PET-MAD-S 1.6 (machine-learned potential) gives chalcopyrite CuInS2 (under biaxial strain of +2% in the (001) plane) a lowest ω_opt(Γ) (< 0 if imaginary) of 65.33 1/cm. r²SCAN+rVV10 predicts that S3Sn2 in C2/m has a lowest ω_opt(Γ) (< 0 if imaginary) of 52.99 1/cm. vdW-DF2 predicts that AuPS2 in Pm has a lowest ω_opt(Γ) (< 0 if imaginary) of 81.42 1/cm. PBEsol predicts that CGe2Si4Sn in Cm (under biaxial strain of -3% in the (001) plane) (remark: doubtful) has a lowest ω_opt(Γ) (< 0 if imaginary) of 49.63 1/cm. PBEsol predicts that Al6CuPt4Rh in I4/mmm has a lowest ω_opt(Γ) (< 0 if imaginary) of 41.57 1/cm. r2SCAN predicts that Be2S3Te2Zn3 in R3m has a lowest ω_opt(Γ) (< 0 if imaginary) of 40.00 1/cm. GFN1-xTB (tight binding) predicts that Si5C in P3m1 (at 2 GPa) has a lowest ω_opt(Γ) (< 0 if imaginary) of 92.12 1/cm. r²SCAN+D3(BJ) gives AsCoO4 in C2/m (under 2 GPa pressure) a lowest ω_opt(Γ) (< 0 if imaginary) of 242.1 1/cm. r2SCAN predicts that ordered LuTe0.5S0.5 in R3m has a lowest ω_opt(Γ) (< 0 if imaginary) of 100.0 1/cm. PBEsol predicts that F4MgRbTl in I4mm (under biaxial strain of -1.2% in the (001) plane) has a lowest ω_opt(Γ) (< 0 if imaginary) of 52.38 1/cm, a relative permittivity εr (electronic contribution, averaged over directions) of 2.811, a n_avg (long-wavelength limit, mean over directions) of 1.677 and a refractive index difference ne − no of -0.066. PBEsol gives K2Mg2O7Si2 in P-31m a lowest ω_opt(Γ) (< 0 if imaginary) of 126.1 1/cm. r2SCAN gives BInNP in P3m1 a lowest ω_opt(Γ) (< 0 if imaginary) of 134.8 1/cm. r2SCAN predicts that NaO in Cmce has a lowest ω_opt(Γ) (< 0 if imaginary) of 134.6 1/cm, a relative permittivity εr (electronic contribution, averaged over directions) of 2.313 and a n_avg (long-wavelength limit, mean over directions) of 1.521. PET-OMAD-S (machine-learned potential) gives SrLa3Zn2 in P4/mmm a lowest ω_opt(Γ) (< 0 if imaginary) of 49.54 1/cm. PET-OMAD-S+D3(BJ) (machine-learned potential) predicts that AsF6O2P in P-1 has a lowest ω_opt(Γ) (< 0 if imaginary) of 37.80 1/cm. SevenNet-l3i5 (machine-learned potential) gives Al2AsB2N3 in Pmm2 (remark: doubtful: it relaxed to a cell whose proportions differ from the given one's by over 8%) a lowest ω_opt(Γ) (< 0 if imaginary) of 73.99 1/cm. LDA gives rhombohedral graphite (C) in R-3m a lowest ω_opt(Γ) (< 0 if imaginary) of 881.4 1/cm. PBEsol predicts that Cu2Se4SnZn in I-42m has a lowest ω_opt(Γ) (< 0 if imaginary) of 56.18 1/cm. HSE06 gives Au2S2Se2SiZn in C2 (remark: doubtful: it relaxed to a cell whose proportions differ from the given one's by over 8%) a lowest ω_opt(Γ) (< 0 if imaginary) of 24.88 1/cm. rVV10 gives AlBaGaSe4 in P4/nbm (under biaxial strain of -0.75% in the (001) plane) a lowest ω_opt(Γ) (< 0 if imaginary) of 29.18 1/cm. PBEsol predicts that Ga3GeTi4Y4 in I4mm (with the lattice vectors of Y4Ti4Si3Ge) has a lowest ω_opt(Γ) (< 0 if imaginary) of 93.08 1/cm. r2SCAN gives B2Ru2Tb in I4/mmm (ε_[110] = -1.5%, uniaxial) a lowest ω_opt(Γ) (< 0 if imaginary) of 94.20 1/cm. HSE06 gives C3Si2Zr in Imm2 (ε_[010] = -3%, uniaxial) a lowest ω_opt(Γ) (< 0 if imaginary) of 168.0 1/cm. r2SCAN gives O6Ra2SnZr in Fm-3m (under biaxial strain of +2% in the (001) plane) a lowest ω_opt(Γ) (< 0 if imaginary) of 89.74 1/cm, a relative permittivity εr (electronic contribution, averaged over directions) of 4.401, a n_avg (long-wavelength limit, mean over directions) of 2.098 and a refractive index difference ne − no of -0.001. SevenNet-0 (machine-learned potential) gives RbNaI2O6 in Pm a lowest ω_opt(Γ) (< 0 if imaginary) of -44.18 1/cm. r2SCAN predicts that HfW in P4/nmm has a lowest ω_opt(Γ) (< 0 if imaginary) of 93.94 1/cm, a phonon-limited basal-plane resistivity at 300 K of 43.31 micro-ohm cm, a 300 K lattice-scattering resistivity along c of 93.96 micro-ohm cm, an EPC constant λ of 1.490 and an electronic mean free path at T = 300 K of 1.962 nm. PET-OMAD-S (machine-learned potential) predicts that As3Mg2PPbSn in P1 has a lowest ω_opt(Γ) (< 0 if imaginary) of 51.78 1/cm. PBEsol predicts that Ir5Si in Cmmm has a lowest ω_opt(Γ) (< 0 if imaginary) of 84.84 1/cm. r2SCAN gives Al2C3N6 in R-3c a lowest ω_opt(Γ) (< 0 if imaginary) of 86.04 1/cm. MACE-MPA-0 (machine-learned potential) predicts that L10 CoPt (ε_[110] = -1.2%, uniaxial) has a lowest ω_opt(Γ) (< 0 if imaginary) of 142.0 1/cm. PET-OMat-S (machine-learned potential) predicts that Hf2NiSn3 in R-3m (with the lattice vectors of Hf2NiAl3) has a lowest ω_opt(Γ) (< 0 if imaginary) of -36.78 1/cm. PBEsol predicts that HfPt2Au in I4/mmm has a lowest ω_opt(Γ) (< 0 if imaginary) of 113.0 1/cm.